Calculated properties

mBEEF predicts that rhombohedral In4SeS2 (R-3m) (constrained to the Bi4SeS2 lattice) has a density of states within about 0.2 eV of the Fermi energy of 0.273 states/eV per atom. WC predicts that tetragonal TaTi (P4/nmm) has a density of states within about 0.2 eV of the Fermi energy of 1.799 states/eV per atom and an average band velocity magnitude at EF of 3.360 10⁵ m/s. MS1 gives HfTaGaC (P-3m1) a density of states within about 0.2 eV of the Fermi energy of 0.270 states/eV per atom. HSE06 gives monoclinic KZr3O6 (Cm) a density of states within about 0.2 eV of the Fermi energy of 0.180 states/eV per atom.